Calculated properties

WC predicts that Mo2S2SeTe (P3m1, no. 156) has a calculated band gap of 0.32 eV.
rev-vdW-DF2 gives HfSSe (P3m1, no. 156) (-3% biaxial strain in the (0001) plane) an energy relative to the unstrained cell of 21.63 meV/atom and a mean in-plane stress, positive in tension of -5.160 GPa.
PET-OMat-S (machine-learned potential) predicts that MnFe2Pt4Ni5 (P4mm, no. 99) (+3% uniaxial strain along [001]) has a volume of 12.9 Å³ per atom.
PBEsol gives cadmium monosulfide (CdS) (P6_3mc, no. 186) (+0.5% biaxial strain in the (10-10) plane) a calculated smallest direct gap of 0.991 eV. When unstrained CdS (sphalerite, F-43m) is measured, the band gap is 2.42 eV (298 K).
PBE gives HfSi2O6 (C222, no. 21) a volume of 17.0 Å³ per atom.
LDA gives VTiSi2 (Cmmm, no. 65) (+1.5% uniaxial strain along [001]) a density of states within about 0.2 eV of the Fermi level of 0.639 states/eV per atom, an energy relative to the unstrained cell of 1.388 meV/atom and a uniaxial stress, positive in tension of 2.151 GPa.
PBE predicts that AuAlS2 (R3m, no. 160) has a density of states within about 0.2 eV of the Fermi level of 0.141 states/eV per atom.
PBEsol gives barium aluminum tantalate (Ba2AlTaO6) (P4/mmm, no. 123) (-2% biaxial strain in the (100) plane) a lattice constant c of 7.837 Å, a density of 7.727 g/cm³, a mean distance to the nearest neighbour of 2.107 Å, a shortest distance from Ta to its first shell of neighbours of 1.954 Å, a longest distance from Ta to its first shell of neighbours of 2.025 Å and a strain normal to the (100) plane of 1.324 %.
revTPSS predicts that TiMo (R-3m, no. 166) has a density of states within about 0.2 eV of the Fermi level of 1.235 states/eV per atom and a mean Fermi velocity of 4.130 10⁵ m/s.
r²SCAN predicts that Ag2InVF7 (Imma, no. 74) has a magnetic moment of 0.25 μB per atom.
PBEsol predicts that α-quartz silicon(IV) oxide (P3_221, no. 154) (+2% biaxial strain in the (0001) plane) has a static dielectric constant of 4.6. In the lab, unstrained SiO2 (quartz, P3121) shows a static permittivity of 4.5 (approximate).
SevenNet-0 (machine-learned potential) predicts that Li2HfWO6 (R3) (-3% uniaxial strain along [0001]) has an energy relative to the unstrained cell of 5.125 meV/atom and a uniaxial stress, positive in tension of -4.869 GPa.
AM05 predicts that GaAlSe3 (Cm, no. 8) has a volume of 22.3 Å³ per atom.
PBEsol predicts that Li4SnSiP4 (Amm2) (at 3 GPa) has a lattice constant a of 9.981 Å, a lattice constant b of 3.154 Å, a lattice constant c of 10.71 Å, a density of 2.939 g/cm³, a mean distance to the nearest neighbour of 2.368 Å and a shortest distance from Li to its first shell of neighbours of 2.341 Å.
PBE predicts that PtMoTe4 (P-6m2, no. 187) (+2% biaxial strain in the (0001) plane) has a density of states within about 0.2 eV of the Fermi level of 0.531 states/eV per atom.
PBEsol predicts that CeMoSi (P4/nmm, no. 129) (on the lattice of CeFeSi) has a mean distance to the nearest neighbour of 2.602 Å and a mean distance from the Mo site to its 4 nearest neighbours of 2.492 Å.
HSE06 gives cadmoselite (cadmium(II) selenide) a calculated band gap of 1.63 eV. Experiment gives it a band gap of 1.74 eV (hexagonal).
PBEsol gives K3Li3PAs (R3m, no. 160) (+1.6% biaxial strain in the (0001) plane, other dimensions held) an energy relative to the unstrained cell of 1.358 meV/atom and a mean in-plane stress, positive in tension of 0.599 GPa.
r2SCAN+rVV10 predicts that NbOI2 (C2) (-2% uniaxial strain along [001]) has an energy relative to the unstrained cell of 3.255 meV/atom and a uniaxial stress, positive in tension of -1.967 GPa.
SevenNet-0+D3(BJ) (machine-learned potential) predicts that anatase (titanium(IV) oxide) (at 6 GPa) has an enthalpy relative to the fluorite structure of -71.93 meV/atom.
PBE predicts that Sc2InGaO6 (R3) has a lowest optical phonon at the zone centre (negative if imaginary) of 141.0 cm⁻¹.
WC predicts that MoSeTe (R3m, no. 160) has a calculated band gap of 0.55 eV.
PET-OMat-S (machine-learned potential) gives La2IrCuSb4 (P-4m2, no. 115) a volume of 25.4 Å³ per atom.
PBEsol predicts that Al2O2Se (I4/mmm, no. 139) has a density of 4.460 g/cm³, a mean distance to the nearest neighbour of 2.126 Å, a lattice constant a of 3.424 Å, a lattice constant c of 10.47 Å and a mean distance from the Al site to its 4 nearest neighbours of 1.907 Å.
GFN1-xTB (tight binding) predicts that ZrSSe (C2/m) (+0.75% uniaxial strain along [010]) (remark: doubtful: it relaxed to a cell whose proportions differ from the given one's by over 8%) has an energy relative to the unstrained cell of 0.244 meV/atom and a uniaxial stress, positive in tension of 0.471 GPa.
r²SCAN gives Mg4SSe3 (Pm, no. 6) (-1.2% uniaxial strain along [001]) a calculated smallest direct gap of 3.495 eV.
PBEsol gives YSc3AlN5 (Imm2, no. 44) (+2.4% biaxial strain in the (010) plane, other dimensions held) an energy relative to the unstrained cell of 19.00 meV/atom and a mean in-plane stress, positive in tension of 10.72 GPa.
PBE predicts that SrAu2 (P6/mmm, no. 191) (-1.5% biaxial strain in the (0001) plane) has a lowest optical phonon at the zone centre (negative if imaginary) of 42.96 cm⁻¹.
PBEsol predicts that Au3Sb (Pmm2, no. 25) has a lattice constant a of 3.413 Å, a lattice constant b of 4.551 Å, a lattice constant c of 4.918 Å, a density of 15.49 g/cm³, a mean distance to the nearest neighbour of 2.893 Å and a shortest distance from Au to another atom of 2.886 Å.
GFN1-xTB (tight binding) gives Ga4SbP3 (P-43m, no. 215) a shear modulus (Hill average) of 32.79 GPa, a Young's modulus (Hill average) of 84.55 GPa, an elastic constant C11 of 97.15 GPa, an elastic constant C12 of 51.71 GPa, an elastic constant C44 of 41.93 GPa and a Poisson's ratio (Hill average) of 0.289.
PET-OMat-S (machine-learned potential) predicts that Ag3Cl2Br (Immm, no. 71) has a bulk modulus of 40 GPa.
PBEsol predicts that lithium metaplumbate (Li2PbO3) (C2/c, no. 15) (remark: without LO-TO splitting) has a highest zone-center phonon of 609 cm⁻¹.